When Ti on Si's site next to a vacancy of Si in 4H-SiC [P63mc] (4H polytype, charge -3, spin 1/2, on the hexagonal site of Si and the quasi-cubic site of Si, about C1 symmetry) is calculated with r2SCAN on HSE06 geometries, the spin population summed over all C atoms is 0.96 electrons, the spin population summed over all Si atoms is 0.03 electrons and the spin population summed over all Ti atoms is 0.01 electrons.

We ran HSE06 ΔSCF on r2SCAN+rVV10 geometries on a C atom (in C8H24N4Ta; bonded to 3 H and N; one of 8 alike) of the adsorbed product of the step N-H* + Ta(NMe2)5 → N-Ta(NMe2)4* + HNMe2 on β-Si3N4(0001) surface with 6.0 NH2 and 6.0 NH groups per nm² (surface coverage 0.67 nm⁻²) (remark: not checked against measurements; the product may have lower forms) and found that its core-level C 1s binding-energy shift (relative to C bonded to 3 H and N in gaseous Ta(NMe2)5) is -1.23 eV.

We ran DFT-HSE06 on substitutional F on the O site in amorphous In-Ga-O (In:Ga = 3:1) (O site originally coordinated by two Ga at 1.84 and 1.98 Å and two In at 2.24 and 2.43 Å) (remark: a learned potential made the glass; not checked against measurements; one site in one model) and found that its reaction energy for filling the oxygen vacancy with ½F2 (charge state 0 → +1, Fermi level at the CBM, negative if favorable) is -4.76 eV and its reaction energy for filling the oxygen vacancy with ½F2 (charge state +2 → +1, Fermi level at the CBM, negative if favorable) is -3.75 eV.

We ran HISS on amorphous gallium zinc oxide (Ga:Zn = 2:1 in atomic ratio) with interstitial hydrogen (sample #5 (168 atoms), Fermi level at the CBM, relative to ½H2) (remark: a learned potential made the glass; not checked against measurements; includes a lasting rearrangement of the glass) and found that its ΔE_f of OH adjacent to two trapped electrons at its lowest-energy site (q = -1) is -0.99 eV.

When the reaction CF3CHFCF3(g) + e⁻ → CF3CHCF3⁺(g, rearranged) + F⁻(g) + e⁻ (parent molecule: 1,1,1,2,3,3,3-heptafluoropropane) is calculated with PBE0-D3(BJ)//ωB97X-D3(BJ) (remark: not checked against measurements), the thermochemical onset at 0 K is 10.62 eV.

We ran transition-state theory on r2SCAN+rVV10 on the reaction Ru(CO)3(tmm·H)* + H2 → RuH(CO)3* + tmm·H2 on OH-terminated a-TiO2 (4.1 groups/nm²) following O–H* + Ru(tmm)(CO)3(g) → O–Ru(CO)3(tmm·H)* (1.46 nm² periodic slab, gas held at 10 Pa) (remark: not checked against measurements; one patch of a glass that a learned potential made; with estimated vibrations) and found that its lg(A/s⁻¹) for the forward reaction of the adsorbed reactant, T = 250 °C is 11.8 and its lg(k/s⁻¹) for the reaction starting from the adsorbed state, 250 °C is -0.3.

When a Ga atom (bonded to 4 O; 3.43 Å from the defect) at an O vacancy holding two H (charge 0; as two H on metals; the missing O was bonded to 1 In and 2 Ga; nearest metals Ga at 1.9 Å, Ga at 2.0 Å, In at 2.2 Å, In at 3.5 Å and Ga at 3.7 Å) in amorphous In-Ga-O with In:Ga = 1:1 is calculated with LAK on r2SCAN geometries (remark: such values missed their lab check; a learned potential made the glass), the ⁷¹Ga QCC (C_Q) is -14.5 MHz.

We ran transition-state theory on rev-vdW-DF2//r2SCAN+rVV10 on the reaction O-H* + HfCl4 → O-HfCl3* + HCl at a full inhibitor layer of trimethoxy(phenyl)silane (bound by SiPh(OMe)3 + H* → SiC8H11O2* + CH4O; 2.1 per nm²) on amorphous SiO2 with 4.1 OH/nm² (1.45 nm² periodic slab, gas held at 10 Pa) (remark: not checked against measurements; one patch of a glass that a learned potential made; the slab has a lower form; with estimated vibrations) and found that its log10(r_net / s⁻¹) per site at 150 °C, competing reactions neglected is 3.7, its log10(r_net / s⁻¹) per site at 250 °C, competing reactions neglected is 2.8 and its log10(r_net / s⁻¹) per site at 350 °C, competing reactions neglected is 2.1.

We ran rev-vdW-DF2//r2SCAN+rVV10 on bis(ethylbenzene)molybdenum adsorbed on a full inhibitor layer of ethanol (bound by EtOH → C2H5O* + ½ H2; 6.7 per nm²), less one molecule per cell, on bare (100) face of TiN (1.78 nm² supercell) (remark: not checked against measurements) and found that its adsorption energy for molecular (undissociated) adsorption, negative if favorable is -0.74 eV.

We ran r2SCAN on r2SCAN+rVV10 geometries on a surface Al atom (bonded to 6 Ni and 2 Al, and to N of the adsorbate; 0.3 Å above the adsorbate-free surface's top heavy atom; one of 2 alike) beside intact adsorbed Al(NMe2)3 on bare NiAl(110) (coverage 1.08 per nm²) and found that its net Bader charge of the aluminum atom in the ground state is 1.79 e and its final-state partial charge on Al from Bader analysis, including the charge of the core hole is 0.43 e.

When the ligand transfer F* + SiCl4 → Cl* + SiFCl3, which hands Cl to a top Al atom (originally bonded to 6 F; already with 2 Cl in place of as many F) on (01-12) surface of α-AlF3 at its hexacoordinate site (1.92 nm² surface cell) is calculated with RPBE//r2SCAN+rVV10 (remark: not checked against measurements), the adsorption energy of the reactant in the initial state, negative when bound is 0.41 eV.

We ran LAK on r2SCAN geometries on an O atom (bonded to 2 Ga and 1 Zn; 2.76 Å from the defect) at an O vacancy (charge +2; the missing O was bonded to 1 In and 2 Ga; nearest metals Ga at 2.3 Å, In at 2.3 Å, Ga at 2.8 Å, Ga at 3.2 Å and Ga at 3.2 Å) in amorphous In-Ga-Zn-O (In:Ga:Zn = 1:3:2) (remark: such values missed their lab check; a learned potential made the glass) and found that its ¹⁷O quadrupole coupling C_Q (eQV_zz/h) is 5.70 MHz.